Relaxed structures from a DFT study of an adlayer of NiCp on Al-terminated Ni2Al3(10-11)

They can include metastable forms and reference structures, such as a clean host or a free molecule. Learned potentials proposed many of the starting structures, and made any amorphous part.

A slab (Al96C30H30Ni54), relaxed in rev-vdW-DF2 with the first 80 atoms held:
210
Lattice="14.4624 0 0 -5.5086 13.3723 0 0 0 27.5" pbc="T T F"
Al 3.022 0.398 6
Al 11.372 2.069 6
Al 5.26 3.741 6
Al -0.852 5.412 6
Al 7.498 7.084 6
Al 1.386 8.755 6
Al 9.737 10.427 6
Al 3.625 12.099 6
Al 5.679 1.039 6.108
Al 8.526 1.554 6.054
Al -0.432 2.711 6.108
Al 2.414 3.226 6.054
Al 7.918 4.382 6.108
Al 10.764 4.897 6.054
Al 1.806 6.054 6.108
Al 4.652 6.569 6.054
Al 10.156 7.725 6.108
Al -1.46 8.24 6.054
Al 4.044 9.397 6.108
Al 6.891 9.912 6.054
Al -2.068 11.068 6.108
Al 0.779 11.583 6.054
Al 6.283 12.74 6.108
Al -5.333 13.255 6.054
Ni 1.365 1.507 7.418
Ni 9.716 3.178 7.418
Ni 3.604 4.85 7.418
Ni -2.508 6.521 7.418
Ni 5.842 8.193 7.418
Ni -0.27 9.864 7.418
Ni 8.081 11.536 7.418
Ni 1.969 13.207 7.418
Ni 10.133 0.478 7.528
Ni 4.022 2.149 7.528
Ni 12.372 3.821 7.528
Ni 6.26 5.492 7.528
Ni 0.148 7.164 7.528
Ni 8.498 8.835 7.528
Ni 2.386 10.507 7.528
Ni -3.725 12.178 7.528
Al 5.819 0.945 8.839
Al -0.292 2.617 8.839
Al 8.058 4.288 8.839
Al 1.946 5.96 8.839
Al 10.296 7.631 8.839
Al 4.184 9.303 8.839
Al -1.928 10.974 8.839
Al 6.423 12.646 8.839
Al 2.973 0.43 8.892
Al 8.477 1.587 8.946
Al 11.324 2.102 8.892
Al 2.365 3.258 8.946
Al 5.212 3.773 8.892
Al 10.716 4.929 8.946
Al -0.9 5.445 8.892
Al 4.604 6.601 8.946
Al 7.45 7.116 8.892
Al -1.508 8.273 8.946
Al 1.338 8.788 8.892
Al 6.843 9.944 8.946
Al 9.689 10.459 8.892
Al 0.73 11.616 8.946
Al 3.577 12.131 8.892
Al -5.381 13.287 8.946
Ni 10.275 0.383 10.257
Ni 4.163 2.054 10.257
Ni 12.514 3.726 10.257
Ni 6.402 5.397 10.257
Ni 0.29 7.069 10.257
Ni 8.64 8.74 10.257
Ni 2.529 10.412 10.257
Ni -3.583 12.083 10.257
Ni 12.932 1.025 10.366
Ni 6.82 2.696 10.366
Ni 0.708 4.368 10.366
Ni 9.058 6.04 10.366
Ni 2.946 7.711 10.366
Ni -3.166 9.383 10.366
Ni 5.185 11.054 10.366
Ni -0.927 12.726 10.366
Al 2.493 3.147 11.648
Al 4.73 6.518 11.64
Al 5.783 0.974 11.729
Al 8.621 1.491 11.664
Al -0.312 2.624 11.721
Al 8.027 4.309 11.721
Al 10.857 4.835 11.663
Al 1.919 5.978 11.698
Al 10.254 7.655 11.735
Al -1.372 8.18 11.664
Al 4.156 9.325 11.701
Al 6.993 9.869 11.65
Al -1.936 10.979 11.691
Al 0.866 11.523 11.66
Al 6.409 12.662 11.721
Al -5.228 13.185 11.674
Al 11.297 2.12 11.766
Al 5.154 3.801 11.758
Al -0.937 5.474 11.776
Al 7.402 7.16 11.758
Al 3.535 12.153 11.776
Al 2.957 0.438 11.86
Al 1.308 8.807 11.857
Al 9.675 10.471 11.856
Ni 6.976 2.603 13.123
Ni 9.202 5.931 13.125
Ni 3.081 7.627 13.129
Ni 13.138 0.889 13.211
Ni 9.668 3.207 13.215
Ni 0.893 4.265 13.153
Ni 3.511 4.917 13.231
Ni 5.743 8.258 13.232
Ni -3.012 9.245 13.19
Ni -0.36 9.92 13.232
Ni 5.349 10.925 13.16
Ni -0.743 12.634 13.184
Ni 1.284 1.545 13.254
Ni -2.615 6.565 13.278
Ni 8.016 11.595 13.252
Ni 1.888 13.291 13.271
Al 2.617 3.088 14.447
Al 4.798 6.472 14.419
Al -2.088 11.081 14.396
Al 5.659 1.094 14.528
Al 8.675 1.459 14.502
Al 11.426 2.023 14.456
Al -0.422 2.734 14.499
Al 5.321 3.799 14.451
Al 7.99 4.332 14.541
Al 10.911 4.789 14.491
Al -0.862 5.369 14.473
Al 1.77 6.116 14.452
Al 7.467 7.006 14.45
Al 10.1 7.718 14.545
Al -1.248 8.104 14.471
Al 3.967 9.419 14.464
Al 7.091 9.78 14.454
Al 0.978 11.441 14.454
Al 3.663 12.132 14.476
Al 6.274 12.719 14.497
Al -5.064 13.075 14.543
Al 3.062 0.441 14.669
Al 1.369 8.768 14.712
Al 9.707 10.368 14.662
Ni 9.802 3.123 15.893
Ni 0.186 6.963 16.035
Ni 2.552 10.583 16.037
Ni -3.469 12.001 16.029
Ni 4.211 2.323 16.06
Ni 8.383 8.583 16.074
H 5.606 8.604 16.786
H -1.185 10.297 16.835
H 2.891 4.761 16.877
H 5.574 4.735 17.036
H -1.868 5.197 17.059
H 6.91 6.269 17.082
H 4.107 12.819 17.106
C 6.597 8.487 17.222
C -2.01 10.917 17.187
H 1.401 12.973 17.235
C 3.489 3.936 17.256
C 4.918 3.917 17.321
H -3.683 9.444 17.344
H 0.696 4.472 17.434
C -1.062 5.855 17.362
C 7.293 7.247 17.359
C 3.431 12.013 17.372
H -1.083 12.945 17.371
C -3.324 10.455 17.496
C 2.007 12.096 17.461
C -1.949 12.306 17.512
C 10.353 1.974 17.647
C 11.088 3.187 17.631
H 12.172 3.258 17.614
C 10.158 4.273 17.64
C 0.298 5.473 17.573
H 10.794 0.981 17.651
H 8.152 1.57 17.734
C 8.96 2.292 17.663
C 8.835 3.721 17.669
H 10.415 5.327 17.673
C -1.185 7.246 17.665
H -2.107 7.822 17.657
C 3.007 2.725 17.84
H 7.91 4.283 17.768
C 7.404 9.513 17.806
C 3.818 10.698 17.778
C 5.309 2.695 17.946
H 4.835 10.335 17.867
H 7.149 10.569 17.872
C 1.523 10.84 17.926
H 1.96 2.451 17.951
C 1.016 6.627 18.009
C 8.521 7.512 18.036
C -4.072 11.554 18.021
C -3.222 12.696 18.032
C 0.098 7.714 18.071
C 2.641 9.975 18.118
H 0.48 10.624 18.131
H 6.322 2.398 18.193
C 4.133 1.975 18.28
H 2.072 6.658 18.267
C 8.571 8.896 18.331
H 2.005 0.309 18.384
H 9.25 6.775 18.356
H 0.319 8.715 18.416
H 9.359 11.535 18.357
H 2.613 8.951 18.479
H 4.109 1.038 18.823
H 9.352 9.384 18.901

A slab (Al96C30H30Ni54), relaxed in rev-vdW-DF2 with the first 80 atoms held:
210
Lattice="14.4624 0 0 -5.5086 13.3723 0 0 0 27.5" pbc="T T F"
Al 3.022 0.398 6
Al 11.372 2.069 6
Al 5.26 3.741 6
Al -0.852 5.412 6
Al 7.498 7.084 6
Al 1.386 8.755 6
Al 9.737 10.427 6
Al 3.625 12.099 6
Al 5.679 1.039 6.108
Al 8.526 1.554 6.054
Al -0.432 2.711 6.108
Al 2.414 3.226 6.054
Al 7.918 4.382 6.108
Al 10.764 4.897 6.054
Al 1.806 6.054 6.108
Al 4.652 6.569 6.054
Al 10.156 7.725 6.108
Al -1.46 8.24 6.054
Al 4.044 9.397 6.108
Al 6.891 9.912 6.054
Al -2.068 11.068 6.108
Al 0.779 11.583 6.054
Al 6.283 12.74 6.108
Al -5.333 13.255 6.054
Ni 1.365 1.507 7.418
Ni 9.716 3.178 7.418
Ni 3.604 4.85 7.418
Ni -2.508 6.521 7.418
Ni 5.842 8.193 7.418
Ni -0.27 9.864 7.418
Ni 8.081 11.536 7.418
Ni 1.969 13.207 7.418
Ni 10.133 0.478 7.528
Ni 4.022 2.149 7.528
Ni 12.372 3.821 7.528
Ni 6.26 5.492 7.528
Ni 0.148 7.164 7.528
Ni 8.498 8.835 7.528
Ni 2.386 10.507 7.528
Ni -3.725 12.178 7.528
Al 5.819 0.945 8.839
Al -0.292 2.617 8.839
Al 8.058 4.288 8.839
Al 1.946 5.96 8.839
Al 10.296 7.631 8.839
Al 4.184 9.303 8.839
Al -1.928 10.974 8.839
Al 6.423 12.646 8.839
Al 2.973 0.43 8.892
Al 8.477 1.587 8.946
Al 11.324 2.102 8.892
Al 2.365 3.258 8.946
Al 5.212 3.773 8.892
Al 10.716 4.929 8.946
Al -0.9 5.445 8.892
Al 4.604 6.601 8.946
Al 7.45 7.116 8.892
Al -1.508 8.273 8.946
Al 1.338 8.788 8.892
Al 6.843 9.944 8.946
Al 9.689 10.459 8.892
Al 0.73 11.616 8.946
Al 3.577 12.131 8.892
Al -5.381 13.287 8.946
Ni 10.275 0.383 10.257
Ni 4.163 2.054 10.257
Ni 12.514 3.726 10.257
Ni 6.402 5.397 10.257
Ni 0.29 7.069 10.257
Ni 8.64 8.74 10.257
Ni 2.529 10.412 10.257
Ni -3.583 12.083 10.257
Ni 12.932 1.025 10.366
Ni 6.82 2.696 10.366
Ni 0.708 4.368 10.366
Ni 9.058 6.04 10.366
Ni 2.946 7.711 10.366
Ni -3.166 9.383 10.366
Ni 5.185 11.054 10.366
Ni -0.927 12.726 10.366
Al 4.729 6.517 11.64
Al 6.994 9.869 11.648
Al 5.782 0.976 11.734
Al 8.62 1.494 11.664
Al -0.311 2.624 11.721
Al 2.493 3.149 11.652
Al 8.028 4.31 11.721
Al 10.86 4.835 11.665
Al 1.916 5.979 11.702
Al 10.257 7.655 11.73
Al -1.37 8.183 11.661
Al 4.158 9.322 11.698
Al -1.935 10.981 11.691
Al 0.868 11.527 11.663
Al 6.409 12.663 11.721
Al -5.228 13.186 11.674
Al 11.297 2.12 11.765
Al 5.153 3.802 11.757
Al -0.936 5.475 11.777
Al 7.403 7.159 11.758
Al 3.535 12.154 11.774
Al 2.957 0.439 11.856
Al 1.309 8.809 11.857
Al 9.675 10.472 11.859
Ni 6.976 2.607 13.125
Ni 9.206 5.932 13.123
Ni 3.078 7.621 13.13
Ni 13.137 0.888 13.211
Ni 9.674 3.214 13.216
Ni 0.892 4.267 13.161
Ni 3.507 4.918 13.232
Ni 5.745 8.255 13.23
Ni -3.01 9.249 13.185
Ni -0.354 9.929 13.232
Ni 5.352 10.924 13.152
Ni -0.741 12.638 13.189
Ni 1.287 1.546 13.253
Ni -2.613 6.567 13.273
Ni 8.015 11.598 13.253
Ni 1.89 13.293 13.276
Al 5.322 3.802 14.448
Al 4.8 6.472 14.418
Al 7.095 9.779 14.446
Al -2.087 11.084 14.396
Al 5.665 1.096 14.543
Al 8.681 1.465 14.493
Al 11.435 2.037 14.455
Al -0.417 2.731 14.496
Al 2.613 3.092 14.458
Al 7.994 4.337 14.541
Al 10.914 4.798 14.501
Al -0.864 5.37 14.479
Al 1.76 6.119 14.465
Al 7.469 7.008 14.451
Al 10.098 7.725 14.53
Al -1.25 8.114 14.457
Al 3.976 9.411 14.453
Al 0.986 11.444 14.469
Al 3.664 12.13 14.47
Al 6.268 12.722 14.498
Al -5.064 13.076 14.542
Al 3.066 0.45 14.662
Al 1.372 8.772 14.711
Al 9.713 10.374 14.669
Ni 9.804 3.126 15.894
Ni 0.154 6.992 16.037
Ni 2.59 10.562 16.033
Ni -3.465 12.01 16.028
Ni 4.218 2.353 16.075
Ni 8.406 8.597 16.061
H 3.245 4.95 16.793
H -1.021 10.555 16.844
H 5.647 8.909 16.876
H 6.675 6.431 17.035
H 3.438 13.148 17.037
H 5.888 4.524 17.089
H -1.26 4.682 17.132
C 3.695 4.061 17.229
C -1.911 11.08 17.194
H -2.481 7.104 17.262
C 7.189 7.345 17.32
C 6.637 8.662 17.254
C 3.135 12.154 17.347
H -1.19 13.189 17.347
C 5.099 3.831 17.367
C -0.789 5.624 17.39
H -3.43 9.448 17.375
H 5.082 11.056 17.439
C -1.434 6.897 17.479
C -3.171 10.492 17.515
C -1.988 12.471 17.499
H 10.596 0.892 17.62
C 10.252 1.923 17.634
H 12.182 3.031 17.625
C 11.097 3.062 17.634
C 4.004 11.044 17.573
C 1.8 11.741 17.646
H 0.916 12.374 17.627
H 8.018 1.736 17.702
C 8.896 2.373 17.655
C 8.906 3.806 17.676
C 10.275 4.231 17.653
H 10.636 5.254 17.715
C 3.008 2.948 17.808
H 8.037 4.449 17.781
C 0.575 5.798 17.78
C 7.578 9.563 17.839
H 1.928 2.824 17.873
H 1.317 5.012 17.864
C 8.468 7.44 17.945
C -0.471 7.845 17.929
H 7.44 10.636 17.95
C 5.27 2.582 18.038
C 3.208 9.945 18.016
C -4.021 11.521 18.029
C -3.292 12.743 18.017
C 0.771 7.168 18.112
H -0.687 8.889 18.132
C 1.853 10.38 18.067
H 9.123 6.611 18.192
H 1.837 0.333 18.347
C 3.987 2.061 18.329
C 8.695 8.799 18.279
H 3.582 8.96 18.287
H 6.211 2.148 18.358
H 1.01 9.799 18.413
H 9.423 11.405 18.378
H 1.702 7.604 18.461
H 9.555 9.173 18.822
H 3.795 1.16 18.898

A slab (Al96C30H30Ni54), relaxed in rev-vdW-DF2 with the first 80 atoms held:
210
Lattice="14.4624 0 0 -5.5086 13.3723 0 0 0 27.5" pbc="T T F"
Al 3.022 0.398 6
Al 11.372 2.069 6
Al 5.26 3.741 6
Al -0.852 5.412 6
Al 7.498 7.084 6
Al 1.386 8.755 6
Al 9.737 10.427 6
Al 3.625 12.099 6
Al 5.679 1.039 6.108
Al 8.526 1.554 6.054
Al -0.432 2.711 6.108
Al 2.414 3.226 6.054
Al 7.918 4.382 6.108
Al 10.764 4.897 6.054
Al 1.806 6.054 6.108
Al 4.652 6.569 6.054
Al 10.156 7.725 6.108
Al -1.46 8.24 6.054
Al 4.044 9.397 6.108
Al 6.891 9.912 6.054
Al -2.068 11.068 6.108
Al 0.779 11.583 6.054
Al 6.283 12.74 6.108
Al -5.333 13.255 6.054
Ni 1.365 1.507 7.418
Ni 9.716 3.178 7.418
Ni 3.604 4.85 7.418
Ni -2.508 6.521 7.418
Ni 5.842 8.193 7.418
Ni -0.27 9.864 7.418
Ni 8.081 11.536 7.418
Ni 1.969 13.207 7.418
Ni 10.133 0.478 7.528
Ni 4.022 2.149 7.528
Ni 12.372 3.821 7.528
Ni 6.26 5.492 7.528
Ni 0.148 7.164 7.528
Ni 8.498 8.835 7.528
Ni 2.386 10.507 7.528
Ni -3.725 12.178 7.528
Al 5.819 0.945 8.839
Al -0.292 2.617 8.839
Al 8.058 4.288 8.839
Al 1.946 5.96 8.839
Al 10.296 7.631 8.839
Al 4.184 9.303 8.839
Al -1.928 10.974 8.839
Al 6.423 12.646 8.839
Al 2.973 0.43 8.892
Al 8.477 1.587 8.946
Al 11.324 2.102 8.892
Al 2.365 3.258 8.946
Al 5.212 3.773 8.892
Al 10.716 4.929 8.946
Al -0.9 5.445 8.892
Al 4.604 6.601 8.946
Al 7.45 7.116 8.892
Al -1.508 8.273 8.946
Al 1.338 8.788 8.892
Al 6.843 9.944 8.946
Al 9.689 10.459 8.892
Al 0.73 11.616 8.946
Al 3.577 12.131 8.892
Al -5.381 13.287 8.946
Ni 10.275 0.383 10.257
Ni 4.163 2.054 10.257
Ni 12.514 3.726 10.257
Ni 6.402 5.397 10.257
Ni 0.29 7.069 10.257
Ni 8.64 8.74 10.257
Ni 2.529 10.412 10.257
Ni -3.583 12.083 10.257
Ni 12.932 1.025 10.366
Ni 6.82 2.696 10.366
Ni 0.708 4.368 10.366
Ni 9.058 6.04 10.366
Ni 2.946 7.711 10.366
Ni -3.166 9.383 10.366
Ni 5.185 11.054 10.366
Ni -0.927 12.726 10.366
Al 4.728 6.517 11.639
Al 6.993 9.869 11.648
Al 5.781 0.975 11.735
Al 8.619 1.493 11.664
Al -0.312 2.623 11.721
Al 2.492 3.148 11.65
Al 8.027 4.309 11.721
Al 10.859 4.834 11.664
Al 1.916 5.978 11.701
Al 10.256 7.654 11.73
Al -1.371 8.182 11.66
Al 4.157 9.322 11.699
Al -1.935 10.981 11.691
Al 0.868 11.526 11.663
Al 6.409 12.662 11.721
Al -5.229 13.185 11.674
Al 11.296 2.12 11.766
Al 5.153 3.801 11.758
Al -0.936 5.475 11.777
Al 7.403 7.159 11.758
Al 3.535 12.154 11.775
Al 2.957 0.439 11.856
Al 1.309 8.808 11.857
Al 9.675 10.471 11.859
Ni 6.975 2.606 13.125
Ni 9.205 5.931 13.124
Ni 3.076 7.62 13.129
Ni 13.136 0.887 13.211
Ni 9.672 3.213 13.216
Ni 0.89 4.266 13.16
Ni 3.506 4.918 13.231
Ni 5.745 8.254 13.23
Ni -3.011 9.248 13.185
Ni -0.355 9.927 13.233
Ni 5.351 10.923 13.153
Ni -0.742 12.637 13.19
Ni 1.286 1.545 13.252
Ni -2.615 6.565 13.272
Ni 8.014 11.597 13.253
Ni 1.888 13.291 13.277
Al 5.32 3.801 14.449
Al 4.798 6.471 14.418
Al 7.094 9.778 14.446
Al -2.088 11.083 14.396
Al 5.664 1.095 14.545
Al 8.68 1.463 14.492
Al 11.433 2.034 14.457
Al -0.419 2.729 14.496
Al 2.612 3.091 14.454
Al 7.992 4.336 14.541
Al 10.913 4.795 14.501
Al -0.867 5.367 14.478
Al 1.757 6.118 14.463
Al 7.468 7.007 14.451
Al 10.097 7.724 14.53
Al -1.251 8.111 14.456
Al 3.974 9.408 14.454
Al 0.985 11.442 14.47
Al 3.663 12.127 14.471
Al 6.267 12.72 14.499
Al -5.065 13.075 14.542
Al 3.064 0.448 14.662
Al 1.37 8.769 14.712
Al 9.712 10.373 14.668
Ni 9.8 3.122 15.893
Ni 0.148 6.985 16.037
Ni 2.587 10.557 16.035
Ni -3.466 12.008 16.028
Ni 4.212 2.353 16.074
Ni 8.406 8.595 16.06
H 3.18 4.931 16.779
H -1.019 10.555 16.84
H 5.647 8.918 16.874
H 6.666 6.437 17.035
H 3.435 13.142 17.036
H 5.826 4.566 17.093
H -1.279 4.679 17.135
C 3.646 4.053 17.22
C -1.909 11.079 17.192
H -2.491 7.106 17.253
C 7.183 7.349 17.32
C 6.636 8.669 17.252
C 3.131 12.149 17.347
H -1.192 13.189 17.349
C 5.054 3.853 17.366
C -0.804 5.621 17.391
H -3.426 9.444 17.371
H 5.077 11.05 17.447
C -1.445 6.896 17.474
C -3.169 10.488 17.513
C -1.988 12.469 17.5
H 10.575 0.891 17.629
C 10.233 1.922 17.639
C 8.877 2.374 17.65
H 12.165 3.026 17.64
C 11.079 3.06 17.641
C 3.998 11.04 17.578
C 1.795 11.738 17.645
H 0.911 12.373 17.624
H 7.998 1.738 17.692
C 8.889 3.807 17.667
C 10.259 4.23 17.652
H 10.622 5.252 17.714
C 2.98 2.928 17.799
H 8.02 4.452 17.763
C 0.559 5.791 17.784
C 7.58 9.566 17.836
H 1.902 2.782 17.858
H 1.295 5.001 17.875
C 8.462 7.44 17.947
C -0.479 7.843 17.922
H 7.446 10.64 17.945
C 5.248 2.611 18.043
C 3.201 9.942 18.022
C -4.019 11.514 18.03
C -3.292 12.738 18.02
C 0.76 7.161 18.11
H -0.691 8.888 18.119
C 1.846 10.379 18.07
H 9.113 6.609 18.195
C 3.975 2.063 18.329
C 8.694 8.799 18.278
H 3.573 8.957 18.296
H 1.836 0.326 18.354
H 6.197 2.199 18.37
H 1.002 9.799 18.416
H 9.425 11.396 18.38
H 1.692 7.595 18.458
H 9.555 9.17 18.821
H 3.799 1.16 18.899

A slab (Al96C30H30Ni54), relaxed in rev-vdW-DF2 with the first 80 atoms held:
210
Lattice="14.4624 0 0 -5.5086 13.3723 0 0 0 27.5" pbc="T T F"
Al 3.022 0.398 6
Al 11.372 2.069 6
Al 5.26 3.741 6
Al -0.852 5.412 6
Al 7.498 7.084 6
Al 1.386 8.755 6
Al 9.737 10.427 6
Al 3.625 12.099 6
Al 5.679 1.039 6.108
Al 8.526 1.554 6.054
Al -0.432 2.711 6.108
Al 2.414 3.226 6.054
Al 7.918 4.382 6.108
Al 10.764 4.897 6.054
Al 1.806 6.054 6.108
Al 4.652 6.569 6.054
Al 10.156 7.725 6.108
Al -1.46 8.24 6.054
Al 4.044 9.397 6.108
Al 6.891 9.912 6.054
Al -2.068 11.068 6.108
Al 0.779 11.583 6.054
Al 6.283 12.74 6.108
Al -5.333 13.255 6.054
Ni 1.365 1.507 7.418
Ni 9.716 3.178 7.418
Ni 3.604 4.85 7.418
Ni -2.508 6.521 7.418
Ni 5.842 8.193 7.418
Ni -0.27 9.864 7.418
Ni 8.081 11.536 7.418
Ni 1.969 13.207 7.418
Ni 10.133 0.478 7.528
Ni 4.022 2.149 7.528
Ni 12.372 3.821 7.528
Ni 6.26 5.492 7.528
Ni 0.148 7.164 7.528
Ni 8.498 8.835 7.528
Ni 2.386 10.507 7.528
Ni -3.725 12.178 7.528
Al 5.819 0.945 8.839
Al -0.292 2.617 8.839
Al 8.058 4.288 8.839
Al 1.946 5.96 8.839
Al 10.296 7.631 8.839
Al 4.184 9.303 8.839
Al -1.928 10.974 8.839
Al 6.423 12.646 8.839
Al 2.973 0.43 8.892
Al 8.477 1.587 8.946
Al 11.324 2.102 8.892
Al 2.365 3.258 8.946
Al 5.212 3.773 8.892
Al 10.716 4.929 8.946
Al -0.9 5.445 8.892
Al 4.604 6.601 8.946
Al 7.45 7.116 8.892
Al -1.508 8.273 8.946
Al 1.338 8.788 8.892
Al 6.843 9.944 8.946
Al 9.689 10.459 8.892
Al 0.73 11.616 8.946
Al 3.577 12.131 8.892
Al -5.381 13.287 8.946
Ni 10.275 0.383 10.257
Ni 4.163 2.054 10.257
Ni 12.514 3.726 10.257
Ni 6.402 5.397 10.257
Ni 0.29 7.069 10.257
Ni 8.64 8.74 10.257
Ni 2.529 10.412 10.257
Ni -3.583 12.083 10.257
Ni 12.932 1.025 10.366
Ni 6.82 2.696 10.366
Ni 0.708 4.368 10.366
Ni 9.058 6.04 10.366
Ni 2.946 7.711 10.366
Ni -3.166 9.383 10.366
Ni 5.185 11.054 10.366
Ni -0.927 12.726 10.366
Al -1.367 8.191 11.648
Al 5.797 0.959 11.711
Al 8.621 1.487 11.662
Al -0.313 2.634 11.72
Al 2.502 3.174 11.671
Al 8.022 4.308 11.726
Al 10.856 4.827 11.658
Al 4.73 6.507 11.683
Al 10.275 7.645 11.692
Al 4.159 9.312 11.713
Al 6.99 9.864 11.657
Al -1.954 10.997 11.711
Al 0.872 11.514 11.664
Al 6.406 12.66 11.719
Al -5.242 13.185 11.667
Al 2.932 0.455 11.771
Al 11.293 2.122 11.768
Al 5.157 3.798 11.761
Al -0.945 5.471 11.778
Al 1.887 6.002 11.766
Al 7.407 7.159 11.769
Al 3.539 12.145 11.776
Al 1.315 8.814 11.86
Al 9.669 10.471 11.868
Ni 6.985 2.591 13.139
Ni 0.87 4.284 13.134
Ni 9.209 5.934 13.096
Ni -3.016 9.273 13.15
Ni 13.129 0.912 13.205
Ni 9.656 3.207 13.226
Ni -2.618 6.563 13.244
Ni 3.068 7.606 13.162
Ni -0.358 9.937 13.244
Ni 5.357 10.917 13.171
Ni 8.007 11.597 13.246
Ni -0.742 12.607 13.159
Ni 1.292 1.576 13.271
Ni 3.522 4.911 13.257
Ni 5.743 8.242 13.274
Ni 1.895 13.266 13.256
Al 5.341 3.752 14.438
Al 10.083 7.747 14.428
Al -1.311 8.145 14.417
Al 3.067 0.427 14.462
Al 5.655 1.059 14.48
Al 8.689 1.432 14.492
Al 11.421 2.039 14.462
Al -0.441 2.777 14.497
Al 2.568 3.133 14.514
Al 10.914 4.798 14.492
Al -0.836 5.416 14.488
Al 4.769 6.497 14.529
Al 7.471 7 14.468
Al 3.978 9.399 14.464
Al 7.133 9.767 14.464
Al -2.09 11.077 14.468
Al 0.986 11.429 14.504
Al 3.653 12.112 14.476
Al 6.263 12.73 14.485
Al -5.106 13.094 14.492
Al 7.994 4.364 14.552
Al 1.818 6.042 14.677
Al 1.364 8.735 14.692
Al 9.756 10.424 14.711
Ni 9.78 3.137 15.896
Ni 3.726 4.775 15.917
Ni 8.547 8.628 16.031
Ni -3.479 12.215 16.03
Ni -0.001 7.103 16.057
Ni 2.604 10.53 16.056
H -2.655 8.365 16.615
H 3.332 1.264 17.044
C -1.771 7.875 17.029
H 12.1 5.707 17.102
H 4.277 12.697 17.083
H 7.789 6.108 17.238
C 2.848 0.337 17.331
C -1.642 6.484 17.346
H 6.003 8.139 17.258
H 5.195 10.185 17.302
H -0.428 9.606 17.434
C 3.682 11.834 17.365
H 11.087 1.026 17.466
H 8.361 1.105 17.488
C 10.465 1.915 17.542
C 9.033 1.956 17.516
H 6.136 5.028 17.544
C 8.002 7.146 17.473
C 7.06 8.22 17.497
C -0.62 8.543 17.545
C 4.175 10.499 17.503
H -0.935 12.277 17.45
C 1.456 0.159 17.617
H 0.687 0.928 17.559
H 4.869 2.655 17.61
C 4.389 3.631 17.635
C 5.065 4.881 17.607
C -2.001 12.464 17.571
C 10.943 3.244 17.7
C 8.633 3.32 17.67
H 11.991 3.534 17.748
C 2.983 3.892 17.706
C 2.803 5.309 17.729
C 4.091 5.923 17.662
H 4.296 6.987 17.709
H 2.192 3.151 17.804
H 7.607 3.663 17.764
C 9.815 4.117 17.781
H 1.862 5.832 17.793
C 9.277 7.676 17.834
C 2.308 11.835 17.76
H 1.647 12.698 17.8
H 10.207 7.129 17.949
C 7.755 9.41 17.873
H 9.846 5.184 17.963
C 3.113 9.686 17.997
H 7.315 10.396 18.008
C -2.977 11.525 18.013
C -4.245 12.185 18.041
C -0.432 6.308 18.069
C 9.12 9.063 18.087
C 0.204 7.579 18.191
H 3.172 8.628 18.231
C 1.968 10.514 18.163
H -2.763 10.496 18.288
H 9.268 11.759 18.346
H 9.905 9.722 18.425
H -0.076 5.363 18.473
H 1.019 10.214 18.59
H 1.139 7.776 18.707
